Calculated properties

Compound	Symmetry	Case	Functional	Remark	Result
an extra Ru atom in amorphous HfSiO4	-	charge +2, Fermi level at mid-gap, mean over cells' lowest sites	PBEsol on r²SCAN geometries	not checked against measurements; a learned potential made the glass; this method may prefer other sites	solution energy relative to bulk Ru 4.05 eV; solution energy relative to a free Ru atom -3.71 eV
hydroxylated α-Al2O3(0001) termination with 15.3 μ-OH/nm²	-	O atom (in a molecule with no bond to the surface; bonded to H and C; donating an H bond to O) of intact adsorbed acetic acid, adsorbed at an areal density of 0.73/nm²	PBEsol ΔSCF on r²SCAN+rVV10 geometries	not checked against measurements	BE(O 1s) − BE(O 1s of O bonded to H and C in gaseous AcOH) -2.58 eV
single Cr atom on suspended graphene with a one-ring pore (six C atoms removed) and O substituted at its 6 rim sites	-	adsorption site, 66-atom periodic sheet	r²SCAN+rVV10	-	work function of the atom-bearing side 4.03 eV
formation of Ir(1,5-COD)* and cyclo[C(CH2)CHCHCHCH]* from Ir(cyclo[C(CH2)CHCHCHCH])(1,5-COD)* on Ir(211)	-	cod: 1,5-cyclooctadiene	RPBE//rev-vdW-DF2	-	Ea from the adsorbed reactant 0.25 eV
reaction Ru(Cp)* + H* → Ru* + CpH* on Al-terminated RuAl(100)	-	-	optB88-vdW//rev-vdW-DF2	the same calculation in rev-vdW-DF2 missed its lab check; the path may rise further; only an estimate, as no saddle converged	reaction barrier referenced to the separately adsorbed reactants 2.57 eV
F adatom on Ru(0001) precovered with 23.6 B atoms per nm²	-	simulation cell of 1.02 nm² in the surface plane	RPBE//rev-vdW-DF2	the same calculation in rev-vdW-DF2 missed its lab check on clean surfaces; the surface itself rearranges; the layer rearranges into a lower form than its reference; the search may have missed a lower arrangement of the layer	adsorption energy (negative values indicate binding) -4.73 eV; E_ads − E_ads(clean surface), positive if weaker -0.99 eV
reaction TiCpCl2* + Al(CH3)2Cl2* → Ti(CH3)CpCl2* + Al(CH3)Cl2* on Al-terminated Al3Ti(110)	-	-	harmonic transition-state theory on rev-vdW-DF2	this method missed its lab check on barriers; only an estimate, as no saddle converged; further bonds break past the saddle	lg(kf/s⁻¹) at 200 °C, site-normalised, unit coverages -8.0; lg(kf/s⁻¹) at 300 °C, site-normalised, unit coverages -4.6; lg(kf/s⁻¹) at 400 °C, site-normalised, unit coverages -2.2; log10 of the reverse rate constant in s⁻¹ at 300 °C, per site at unit coverages -1.3
4H-SiC	P63mc	W on Si's site, 4H polytype, charge -1, spin 3/2, on the hexagonal site of Si, about C3v symmetry, nucleus: Si with 4 C at 1.85 to 1.90 Å, 3.13 Å from the atom with the most spin, mean of 3 alike	PBEsol on HSE06 geometries	a mean over unlike nuclei or directions; the isotropic part lacks core polarization	Fermi-contact hyperfine coupling a for silicon-29 -7.70 MHz; anisotropic HF interaction constant b for ²⁹Si (defined by A∥ = a + 2b) -0.70 MHz
non-crystalline SiO2 with 4.1 surface OH groups per square nanometer	-	reaction [C4H10O2Si]H* + HfCp(NMe2)3 → [C4H10O2Si]Hf(C5H5)(NMe2)2* + HNMe2 (HfCp(NMe2)3 = (cyclopentadienyl)tris(dimethylamido)hafnium) at a full inhibitor layer of butyltrihydroxysilane (bound by Si(nBu)(OH)3 + H* → SiC4H11O2* + H2O; 2.8 per nm²), lateral cell area: 1.45 nm²	HSE06-D3(BJ)//r²SCAN+rVV10	not checked against measurements; from a constrained structure, not a true saddle; one patch of a glass that a learned potential made; the slab has a lower form; the true top may be higher	saddle-point energy relative to the isolated reactants -0.38 eV; activation barrier relative to the adsorbed state 0.61 eV
hydroxylated monoclinic HfO2(-111) surface (2.3 terminal OH/nm², 2.3 bridging OH/nm²)	-	I atom (in HfI3; bonded to Hf, and to Hf of the surface; accepting 2 H bonds from O; one of 2 alike) of the adsorbed product of the step O-H* + HfI4 → O-HfI3* + HI, adsorbed at an areal density of 0.76/nm²	r²SCAN ΔSCF on r²SCAN+rVV10 geometries	its lab check passed, but had no case like this; the product may have lower forms	I 3d5/2 binding energy (referenced to the vacuum level of the adsorbate-free surface, calibrated to one measured line) 624.06 eV
amorphous Si3N4 with 4.3 NH2 and 4.3 NH per nm²	-	full inhibitor layer of benzaldehyde (bound by benzaldehyde + H* → C7H7O*), 1.16 nm² cell, 4.3 molecules per nm²	r²SCAN+rVV10	one patch of a glass that a learned potential made; the slab has a lower form; this layer may not form	E_HOMO − E_vac of the slab -4.76 eV; LUMO energy of the slab relative to the vacuum level -1.17 eV
gas-phase ion-pair formation e⁻ + AlH(NHMe) → AlH⁻ + NHMe⁺ (rearranged) + e⁻	-	-	ωB97M-V//ωB97X-D3(BJ)	not checked against measurements	Eth (thermochemical, 0 K) 8.48 eV
Rh	Fm-3m	free-standing 0.56 nm diameter [111] nanowire, 12 atoms per repeat	PBEsol on rescaled r²SCAN geometries	a lower magnetic state may have been missed	N(EF) 1.98 states/(eV atom)
pseudomorphic Re overlayer on Fe(100)	-	-	RPBE	the same calculation in r2SCAN+rVV10 missed its lab check on wetting	film growth energy per atom for ML 1 with unstrained bulk metal as the reference (negative sign = wetting) 0.65 eV; energy per atom to add ML 2, referenced to strain-free bulk metal 0.13 eV; energy per atom to add ML 3, referenced to strain-free bulk metal 0.13 eV; Δγ = (EML/sub − E_sub − N E_bulk)/A 1.28 J/m²; Eb per atom at 1 ML vs. free atoms (positive = bound) 6.39 eV; energy cost per atom of placing the first monolayer in the second layer, with the substrate's top layer above it -0.38 eV
low-density a-InGaZnO4 (ρ = 5.53 g/cm³)	-	O atom (bonded to 1 Ga and 2 Zn; 2.52 Å from the defect) at an O vacancy holding two H (charge +2; as one H on metal and a hydroxyl; the missing O was bonded to 2 In and 2 Zn; nearest metals In at 1.9 Å, In at 2.1 Å, Zn at 2.4 Å, Zn at 3.1 Å and Ga at 3.6 Å)	HSE06 on r²SCAN geometries	such values missed their lab check; a learned potential made the glass	oxygen-17 quadrupolar coupling C_Q 4.80 MHz
HBr attack on an In(OH)2(H2O)-NH2 cluster representing InN with In–N bond rupture in aqueous medium	-	explicit solvation by 3 extra waters, 1 molar etchant in preassociated form, bond from metal to entering group formed first	ωB97M-V/SMD//B3LYP-D4	this method missed its lab check; includes the metal's uptake of water; the metal may hold too few waters	ΔG(separated reactants → reactant complex) at 25 °C -53.4 kJ/mol; Gibbs free energy change at 25 °C from the separated reactants to transition state 1 (In-Br bond-forming step) -47.5 kJ/mol; ΔG(INT) relative to isolated reactants (bond unbroken, new metal-bound group other than H₂O, T = 25 °C) -71.4 kJ/mol; Gibbs free energy of TS2 (In–N bond cleavage) relative to the separated reactants at 25 °C -31.8 kJ/mol; G_rel of the product complex (25 °C, reference: infinitely separated reactants) -52.3 kJ/mol
Dy-substituted rutile TiO2 (16-f.u. supercell, 2 Dy_Ti, 1 oxygen vacancy)	-	energetically preferred among sampled configurations, mechanically free, P1 structure	r²SCAN+rVV10	not checked against measurements; the rutile cell is partly reconstructed; the rutile cell can't hold a distortion that may lower it	avg. bond distance for Ti 1.930 Å; shortest bond distance involving titanium 1.760 Å; effective coordination number (ECN) of titanium 5.3; maximum Ti displacement from the ideal position 0.49 Å; avg. bond distance for Dy 2.233 Å; shortest bond distance involving dysprosium 2.157 Å
single Li atom on freestanding pristine monolayer GaS	-	adsorption site, 64-atom periodic sheet	HSE06+rVV10 on r²SCAN+rVV10 geometries	the spin state depends on the k-mesh	highest occupied eigenvalue aligned to the electrostatic vacuum potential on the atom's side -3.37 eV; E_LUMO − E_vac (atom side) -3.10 eV
Hf-alloyed anatase TiO2 with 2 Hf on the Ti sublattice per 8 formula units	-	single SQS, relaxed to zero stress	r²SCAN+rVV10	this method missed its lab check; these methods wrongly put other TiO2 phases below rutile	energy relative to rutile -2.6 meV per formula unit
L10 PtCd	-	-	r²SCAN + Boltzmann transport	this method missed its lab check	electron mean free path in the a direction at 295 K, as the ρλ product over the electron-phonon resistivity 28.2 nm; electron mean free path λ along c at 295 K, from the ρλ product and the phonon-limited resistivity 35.0 nm; λe along a (current-weighted, T = 295 K) 31.3 nm; current-weighted electron MFP along c at 295 K 36.5 nm
Zn on Al's site near the interface of amorphous Al2O3 on amorphous InGaZn4O7	-	0.4 Å into the amorphous InGaZn4O7 from interface 1, at a site bonded to 5 O	hybrid DFT (HSE06)	one site in one model	total spin moment in charge state -1 0.00 μB; minimum bond length at the Zn atom (Zn–O bond), charge state -1 1.888 Å; IAO charge on the zinc atom (q = -1) 1.52 e
HF adsorbed on Mo(110) precovered with 10.7 F per nm²	-	1.12 nm² cell	r²SCAN+rVV10//rev-vdW-DF2	the same calculation in rev-vdW-DF2 missed its lab check on clean surfaces; an adsorbed state may be short-lived; the layer has a lower arrangement that the search missed	adsorption energy (negative values indicate binding) -0.64 eV; E_ads − E_ads(clean surface), positive if weaker -0.23 eV
a shorted capacitor of polar (Pca21) Hf0.5Zr0.5O2 (111) between Ni(111) electrodes	-	6 cation planes thick, ordered alloy, fcc Ni strained to fit the film, abrupt single-domain model, polarization counted from cubic fluorite	RPBE on r²SCAN+rVV10 geometries	the same calculation in HSE06 missed its lab check	electron SBH at the interface on the tail side of the polarization vector 1.48 eV; electron Schottky barrier height with polarization pointing toward the interface 1.54 eV; hole barrier Φh at the interface with negative bound polarization charge 2.66 eV; depth of the valence-band maximum below the electrode Fermi level (P toward the interface) 2.59 eV
clean Si(001)-(2×1) under +1.5% biaxial strain	-	reaction PH3(g) → PH2* + H* (dissociative adsorption) at the two atoms of one dimer (bare Si and bare Si), 2.44 nm² slab cell	RPBE//r²SCAN+rVV10	r2SCAN+rVV10 missed its lab check on barriers	Ea from the adsorbed state 0.63 eV; energy of the transition state above the separated reactants -0.10 eV; reverse reaction barrier 1.70 eV
Ti	P63/mmc	I2 stacking fault on (0001), under 2% tensile biaxial strain in the plane	DFT (r2SCAN)	rough	expansion normal to the fault plane 0.10 Å
gaseous SiHMe2Cl	-	name: chlorodimethylsilane	r²SCAN-D4//ωB97X-D3(BJ)	this method's mean absolute error is over its lab check's limit; the ion is at best metastable	adiabatic electron affinity (EA_a) -0.58 eV
TiN (titanium nitride)	#225	Cl bound to the N vacancy, Cl neighboring 6 Ti and 12 N, vacancy creation included, reference states: Cl2(g) for added Cl, elemental nitrogen for removed N	PBEsol on rescaled r²SCAN geometries	not checked against measurements	solution energy E_sol excluding zero-point energy 4.31 eV; impurity solution energy after r2SCAN zero-point correction 4.35 eV
gas-phase reaction [GaMe2(SMe)]2 → 2 GaMe2(SMe)	-	-	ωB97M-V//PBE0-D3(BJ)	not checked against measurements	ΔH_diss at 298 K 137.3 kJ/mol; Gibbs free energy of reaction at 298 K and 1 bar 75 kJ/mol; Gibbs free energy of reaction at 500 K and 1 bar 34 kJ/mol; Gibbs free energy of reaction at 700 K and 1 bar -6 kJ/mol
I⁺ fragment ion production via e⁻ + RuI(CO) → Ru(CO) + I⁺ + 2e⁻ in the gas phase	-	-	r²SCAN-D4//ωB97X-D3(BJ)	not checked against measurements; includes a large, rough spin-orbit shift; a ground state's spin is unsure	Eth (thermochemical, 0 K) 12.86 eV
fluorine-on-oxygen substitutional defect in amorphous indium-gallium-zinc oxide (In:Ga:Zn molar ratio of 10:1:1)	-	oxygen site, nearest neighbors in the defect-free cell: Zn 1.97 Å, In 2.13 Å, Ga 2.15 Å, In 2.21 Å	HISS	a learned potential made the glass; not checked against measurements; one site in one model	reaction energy for filling the oxygen vacancy with ½F2 (charge state +2 → +1, Fermi level at the CBM, negative if favorable) -4.74 eV
step in which adsorbed CH3N(CH)CHCN(CH2)CH3 and adsorbed O react to give adsorbed CH3N(C)CHCN(CH2)CH3 and adsorbed OH on Co(0001)	-	-	rev-vdW-DF2	close to its periodic image, so may depend on the cell's size	breaking C-H bond distance at the TS 1.37 Å; dTS(H-O), forming bond 1.30 Å; absolute value of the transition-state imaginary frequency, frozen slab 1459 1/cm; net Bader charge of the adsorbate at the transition state -1.80 e; change in forward activation energy on including zero-point energy -0.13 eV
ThCr2Si2-type BaNi2As2	-	r2SCAN-relaxed structure	HSE06 + Boltzmann transport with a constant relaxation time	the same calculation in r2SCAN missed its lab check on Hall coefficients for a constant mean free path; a component's sign depends on the scattering that is assumed; so anisotropic that a polycrystal's value can lie far from the mean	normal Hall coefficient at 295 K (low field along a, negative for n-type conduction) -0.236 ×10⁻¹⁰ m³/C; RH (ordinary, B → 0, B ∥ c, T = 295 K, negative if electron-like) -0.620 ×10⁻¹⁰ m³/C; ordinary Hall effect (OHE) coefficient averaged over orientations at 295 K (weak field, negative for electrons) -0.364 ×10⁻¹⁰ m³/C